First-principles data

With ωB97M-V/C-PCM//B3LYP-D4, we obtain for the formation of CH3COOH and SiH2(OH)(OSiH3) from CH3C(O)OOH and SiH2(OH)(SiH3) in aqueous solution (1 M undissociated species in pure water, implicit solvent only) (remark: checked against only a few measurements) a Gibbs energy of reaction at 25 °C of -540.6 kJ/mol. With ωB97M-V/C-PCM//B3LYP-D4, we obtain for the formation of H2O and SiCl(OSiH3)3 from HCl and Si(OH)(OSiH3)3 in aqueous solution (1 M undissociated species in pure water, implicit solvent only) (remark: checked against only a few measurements) a Gibbs energy of reaction at 25 °C of 14.8 kJ/mol. With DLPNO-CCSD(T)/CBS//B3LYP-D4 plus ωB97M-V/SMD solvation, we obtain for the formation of H2O and SiH2(OH)(OPH2) from H2O2 and SiH2(OH)(PH2) in aqueous solution (1 M undissociated species in pure water, implicit solvent only) (remark: checked against only a few measurements) a Gibbs energy of reaction at 25 °C of -404.4 kJ/mol. With DLPNO-CCSD(T)/CBS//B3LYP-D4 plus ωB97M-V/SMD solvation, we obtain for the aqueous reaction H2O2 + SiH2(SiH3)2 → SiH(OOH)(SiH3)2 + H2 (undissociated molecules at 1 mol/L in pure water, no explicit solvent) (remark: checked against only a few measurements) a Gibbs energy of reaction at 25 °C of -27.0 kJ/mol. With LC-ωPBE-D3(BJ)/SMD//B3LYP-D4, we obtain for the formation of SiF(OH)(SiH3)2 and GeH4 from HF and Si(OH)(GeH3)(SiH3)2 in aqueous solution (1 M undissociated species in pure water, implicit solvent only) (remark: checked against only a few measurements; the continuum hydrates HF too weakly) a Gibbs energy of reaction at 25 °C of -105.7 kJ/mol. With ωB97M-V/SMD//B3LYP-D4, we obtain for the reaction of Ta(O)(OH)2(OTa(O)(OH)2) with NH3 in water to yield Ta(O)(OH)2(NH2) and Ta(O)(OH)3 (1 M undissociated species in pure water, implicit solvent only) (remark: checked against only a few measurements) a Gibbs energy of reaction at 25 °C of 62.9 kJ/mol and an electronic energy of reaction of 65.6 kJ/mol. With ωB97M-V/C-PCM//B3LYP-D4, we obtain for the formation of SiH3F and SiH3(NH2) from HF and SiH3(NHSiH3) in aqueous solution (1 M undissociated species in pure water, implicit solvent only) (remark: checked against only a few measurements) a Gibbs energy of reaction at 25 °C of -63.7 kJ/mol. With ωB97M-V/SMD//B3LYP-D4, we obtain for H3PO4 + SiH(OSiH3)3 = Si(OSiH3)3(OP(O)(OH)2) + H2 (aqueous, forward reaction) (1 M undissociated species in pure water, implicit solvent only) (remark: checked against only a few measurements) a Gibbs energy of reaction at 25 °C of -78.5 kJ/mol and an electronic energy of reaction of -93.8 kJ/mol. Calculations on the formation of GeH3(OH) and GeCl(OH)3 from HCl and Ge(OH)3(OGeH3) in aqueous solution (1 M undissociated species in pure water, implicit solvent only) with LC-ωPBE-D3(BJ)/SMD//B3LYP-D4 (remark: checked against only a few measurements) yield a Gibbs energy of reaction at 25 °C of -25.3 kJ/mol. Calculations on the formation of SiF(OH)(PH2)(SiH3) and SiH4 from HF and Si(OH)(PH2)(SiH3)2 in aqueous solution (1 M undissociated species in pure water, implicit solvent only) with ωB97M-V/SMD//B3LYP-D4 (remark: checked against only a few measurements; the continuum hydrates HF too weakly) yield a Gibbs energy of reaction at 25 °C of -142.2 kJ/mol and an electronic energy of reaction of -134.9 kJ/mol. With PBE0-D3(BJ)/SMD//B3LYP-D4, we obtain for the formation of SiH2(OH)(SiH3) and SiH4 from H2O and SiH2(SiH3)2 in aqueous solution (1 M undissociated species in pure water, implicit solvent only) (remark: checked against only a few measurements) a Gibbs energy of reaction at 25 °C of -51.1 kJ/mol. With LC-ωPBE-D3(BJ)/SMD//B3LYP-D4, we obtain for the exchange reaction Si(OH)3(OAl(OH)2(H2O)) + H3PO4 → P(O)(OH)2(OAl(OH)2(H2O)) + Si(OH)4 in aqueous medium (1 M undissociated species in pure water, implicit solvent only) (remark: checked against only a few measurements) a Gibbs energy of reaction at 25 °C of -22.6 kJ/mol. With PBE0-D3(BJ)/SMD//B3LYP-D4, we obtain for the formation of SiHF2(OH) and H2 from SiH2F2 and H2O in aqueous solution (1 M undissociated species in pure water, implicit solvent only) (remark: checked against only a few measurements) a Gibbs energy of reaction at 25 °C of -89.7 kJ/mol. With LC-ωPBE-D3(BJ)/SMD//B3LYP-D4, we obtain for the formation of H2O and Si(SiH3)3(OSiH2OH) from H2O2 and Si(SiH3)3(SiH2OH) in aqueous solution (1 M undissociated species in pure water, implicit solvent only) (remark: checked against only a few measurements) a Gibbs energy of reaction at 25 °C of -486.9 kJ/mol. Calculations on the aqueous reaction HF + Si(OH)3(OBF(OH)) → BF2(OH) + Si(OH)4 (undissociated molecules at 1 mol/L in pure water, no explicit solvent) with ωB97M-V/C-PCM//B3LYP-D4 (remark: ωB97M-V favors borates' fluorination far too much, to judge by measurements) yield a Gibbs energy of reaction at 25 °C of -11.1 kJ/mol. With LC-ωPBE-D3(BJ)/SMD//B3LYP-D4, we obtain for the aqueous reaction HCl + SiH(SiH3)3 → H2 + SiCl(SiH3)3 (undissociated molecules at 1 mol/L in pure water, no explicit solvent) (remark: checked against only a few measurements) a Gibbs energy of reaction at 25 °C of -53.4 kJ/mol. With r²SCAN-D4/SMD//B3LYP-D4, we obtain for the formation of Si(OH)(ONH2)(SiH3)2 and SiH4 from NH2OH and Si(OH)(SiH3)3 in aqueous solution (1 M undissociated species in pure water, implicit solvent only) (remark: checked against only a few measurements) a Gibbs energy of reaction at 25 °C of -83.7 kJ/mol. Calculations on the formation of SbH2Br and GaBr(OH)2(H2O) from Br2 and Ga(OH)2(SbH2)(H2O) in aqueous solution (1 M undissociated species in pure water, implicit solvent only) with r²SCAN-D4/SMD//B3LYP-D4 (remark: checked against only a few measurements) yield a Gibbs energy of reaction at 25 °C of -260.2 kJ/mol. With LC-ωPBE-D3(BJ)/SMD//B3LYP-D4, we obtain for the aqueous reaction H3PO4 + [Ga(OH)3(NH2)]⁻ → NH3 + [P(O)(OH)2(OGa(OH)3)]⁻ (1 M undissociated species in pure water, implicit solvent only) (remark: checked against only a few measurements) a Gibbs energy of reaction at 25 °C of -105.7 kJ/mol. With LC-ωPBE-D3(BJ)/SMD//B3LYP-D4, we obtain for the aqueous reaction C8H24O4Si4 (SMILES C[Si]1(C)O[Si](C)(C)O[Si](C)(C)O[Si](C)(C)O1) + H2O → Si(OH)(CH3)2(OSi(CH3)2(OSi(CH3)2(OSi(OH)(CH3)2))) (1 M undissociated species in pure water, implicit solvent only) (remark: checked against only a few measurements) a Gibbs energy of reaction at 25 °C of 32.8 kJ/mol. Calculations on the aqueous reaction H2O2 + [SiH2(BH3)(SiH2OH)]⁻ → H2O + [SiH2(BH3)(OSiH2OH)]⁻ (undissociated molecules at 1 mol/L in pure water, no explicit solvent) with LC-ωPBE-D3(BJ)/SMD//B3LYP-D4 (remark: checked against only a few measurements) yield a Gibbs energy of reaction at 25 °C of -522.5 kJ/mol. With ωB97M-V/SMD//B3LYP-D4, we obtain for the aqueous-phase reaction of In(OH)2(OGa(OH)2(H2O))(H2O) with H2O2 to give Ga(OH)2(OOH)(H2O) and In(OH)3(H2O) (1 M undissociated species in pure water, implicit solvent only) (remark: checked against only a few measurements) a Gibbs energy of reaction at 25 °C of 43.7 kJ/mol and an electronic energy of reaction of 71.4 kJ/mol. Calculations on the formation of SiF3(OSiH3) and SiH3(OH) from HF and SiF2(OSiH3)2 in aqueous solution (1 M undissociated species in pure water, implicit solvent only) with r²SCAN-D4/SMD//B3LYP-D4 (remark: checked against only a few measurements; the continuum hydrates HF too weakly) yield a Gibbs energy of reaction at 25 °C of -17.3 kJ/mol. With ωB97M-V/SMD//B3LYP-D4, we obtain for the formation of Si(OH)(CH3)3 and SiH3(NH2) from Si(CH3)3(NHSiH3) and H2O in aqueous solution (1 M undissociated species in pure water, implicit solvent only) (remark: checked against only a few measurements) a Gibbs energy of reaction at 25 °C of -39.5 kJ/mol and an electronic energy of reaction of -25.6 kJ/mol. Calculations on H3PO4 + Si(OH)2(SiH3)2 = Si(OH)2(SiH3)(OP(O)(OH)2) + SiH4 (aqueous, forward reaction) (1 M undissociated species in pure water, implicit solvent only) with ωB97M-V/C-PCM//B3LYP-D4 (remark: checked against only a few measurements) yield a Gibbs energy of reaction at 25 °C of -130.5 kJ/mol. With ωB97M-V/SMD//B3LYP-D4, we obtain for the formation of HF and Si(OH)3(OOH) from H2O2 and SiF(OH)3 in aqueous solution (1 M undissociated species in pure water, implicit solvent only) (remark: checked against only a few measurements; the continuum hydrates HF too weakly) a Gibbs energy of reaction at 25 °C of 57.9 kJ/mol and an electronic energy of reaction of 54.8 kJ/mol. With PBE0-D3(BJ)/SMD//B3LYP-D4, we obtain for the formation of H2O and Si(OH)(GeH3)2(SiH3) from H2O2 and SiH(GeH3)2(SiH3) in aqueous solution (1 M undissociated species in pure water, implicit solvent only) (remark: checked against only a few measurements) a Gibbs energy of reaction at 25 °C of -388.6 kJ/mol. Calculations on the formation of Si(OH)3(CH3) and SiH3(NH2) from Si(OH)2(CH3)(NHSiH3) and H2O in aqueous solution (1 M undissociated species in pure water, implicit solvent only) with r²SCAN-D4/SMD//B3LYP-D4 (remark: checked against only a few measurements) yield a Gibbs energy of reaction at 25 °C of -40.4 kJ/mol. Calculations on the aqueous reaction CH3C(O)OOH + GeF3(SiH3) → CH3COOH + GeF3(OSiH3) (undissociated molecules at 1 mol/L in pure water, no explicit solvent) with ωB97M-V/SMD//B3LYP-D4 (remark: checked against only a few measurements) yield a Gibbs energy of reaction at 25 °C of -403.7 kJ/mol and an electronic energy of reaction of -409.0 kJ/mol. Calculations on the reaction of Zr(OH)3(OSi(OH)3) with HF in water to yield SiF(OH)3 and Zr(OH)4 (1 M undissociated species in pure water, implicit solvent only) with r²SCAN-D4/SMD//B3LYP-D4 (remark: checked against only a few measurements; the continuum hydrates HF too weakly) yield a Gibbs energy of reaction at 25 °C of -25.3 kJ/mol. With ωB97M-V/SMD//B3LYP-D4, we obtain for CH3COOH + Ge(OH)3(OSiH3) = Ge(OH)3(OC(O)(CH3)) + SiH3(OH) (aqueous, forward reaction) (1 M undissociated species in pure water, implicit solvent only) (remark: checked against only a few measurements) a Gibbs energy of reaction at 25 °C of 12.0 kJ/mol and an electronic energy of reaction of 10.7 kJ/mol. Calculations on the formation of H2O and GeF(SiH3)2(OSiH3) from H2O2 and GeF(SiH3)3 in aqueous solution (1 M undissociated species in pure water, implicit solvent only) with ωB97M-V/C-PCM//B3LYP-D4 (remark: checked against only a few measurements) yield a Gibbs energy of reaction at 25 °C of -438.6 kJ/mol.